[HISS] GeC2Si5 [I-4]: atomic volume = 14.5 Å^3/atom
[CHGNet 0.3.0 (machine-learned potential)] Pd3Au [Cmmm, #65]: atomic volume = 16.0 Å^3/atom
[PET-OMAD-S (machine-learned potential)] GaAlAsSb [P3m1]: atomic volume = 25.7 Å^3/atom
[MACE-MPA-0 (machine-learned potential)] NiPt5Cu4Ga2 [C2/m, #12]: atomic volume = 13.8 Å^3/atom
[optB86b-vdW] ScPdAg4 [F-43m, #216]: atomic volume = 17.9 Å^3/atom
[PET-OMAD-S+D3(BJ) (machine-learned potential)] BaBi2O4 [C2/m, #12], biaxially strained by +1.2% in the (100) plane: atomic volume = 17.8 Å^3/atom
[TPSS] Rb2MgC2O6 [R-3m, #166]: atomic volume = 13.8 Å^3/atom
[PET-OMat-S (machine-learned potential)] ordered Mg0.5Zn0.5BeS2 [P-42m, #111]: atomic volume = 17.8 Å^3/atom
[PBEsol] ordered Sc0.25In0.25Al0.5N [P-4m2, #115], pressure: 5 GPa: atomic volume = 12.2 Å^3/atom
[PET-OMAD-S (machine-learned potential)] SnGe5C2 [R3m], +1.5% biaxial strain in the (0001) plane: atomic volume = 18.9 Å^3/atom
[r2SCAN] Ir4PdAuZn6 [I4/mmm, #139], -1% uniaxial strain parallel to [001]: atomic volume = 13.8 Å^3/atom
[GFN1-xTB (tight binding)] InAl2As3 [Imm2]: atomic volume = 22.8 Å^3/atom
[MACE-MPA-0 (machine-learned potential)] LiInTe2 (lithium indium telluride) [P-3m1, #164]: atomic volume = 27.3 Å^3/atom
[PET-MAD-S 1.6 (machine-learned potential)] ordered CuGa2AsSe0.5S1.5 [C2, #5]: atomic volume = 20.6 Å^3/atom
[PBEsol] Zn3SeTe2 [I-4m2, #119]: atomic volume = 26.0 Å^3/atom
[r2SCAN] Ti2Au [I4/mmm, #139]: atomic volume = 17.0 Å^3/atom
[PBEsol] CaSnSe2 [P4/mmm, #123]: atomic volume = 26.0 Å^3/atom
[HISS] CuGaAl [F-43m, #216]: atomic volume = 15.7 Å^3/atom
[optB86b-vdW] MgCd4S5 [I-4m2]: atomic volume = 24.8 Å^3/atom
[OFR2] ordered Cd0.25Zn0.75S [R3m, #160], pressure: 1.5 GPa: atomic volume = 20.2 Å^3/atom
[PET-OMat-S (machine-learned potential)] Fe2Zn3 [P-3m1, #164]: atomic volume = 14.9 Å^3/atom
[HISS] Hg4Zn2S3Se3 [P3m1]: atomic volume = 25.0 Å^3/atom
[HSE03] Mo2IrSi3 [P4/mmm], +1% biaxial strain in the (110) plane: atomic volume = 13.5 Å^3/atom
[TPSSh] ordered Cs0.5Na0.5HI2 [I422, #97]: atomic volume = 39.1 Å^3/atom
[LDA] HfZrZnIn [I4/mmm, #139], pressure: 15 GPa: atomic volume = 16.8 Å^3/atom
[PBEsol] CsKAu2Se2 [Amm2]: atomic volume = 32.8 Å^3/atom
[HSE06] Zr5Mo [C2/m, #12], biaxially strained by -1.2% in the (001) plane: atomic volume = 21.6 Å^3/atom
[rev-vdW-DF2] Hf2N2S [P6_3/mmc, #194]: atomic volume = 14.1 Å^3/atom
[r2SCAN] LaAuSO2 [P2_1, #4]: atomic volume = 20.4 Å^3/atom
[PBEsol] ordered Sr0.25Ca0.75S [P4/mmm, #123]: atomic volume = 23.6 Å^3/atom
[LDA] chalcopyrite cadmium tin arsenide [I-42d, #122]: atomic volume = 27.4 Å^3/atom
[r2SCAN] NiSn4 [I4/mmm], -2.4% biaxial strain in the (001) plane: atomic volume = 22.8 Å^3/atom